Simulation summary

Crystal, System, Method, Remark, Result
5-layer stack of WSe2 in AbA CaC AcA CaC AcA stacking, "anion positions in capital letters, lowest atomic plane first", rev-vdW-DF2, not checked against measurements, mean electrostatic potential at layer 2's atoms minus layer 1's (from the bottom) 61.1 mV; mean electrostatic potential at layer 3's atoms minus layer 2's (from the bottom) 0.6 mV; mean electrostatic potential at layer 4's atoms minus layer 3's (from the bottom) 0.0 mV; mean electrostatic potential at layer 5's atoms minus layer 4's (from the bottom) -9.7 mV
wurtzite Al₀.₇₅Sc₀.₂₅N with 33.3% Ga on the cation sublattice, "cell and ions relaxed to zero stress, single Al₂₀Ga₁₆Sc₁₂N₄₈ SQS cell", r2SCAN, -, longitudinal sound speed along c at open circuit 8.31 km/s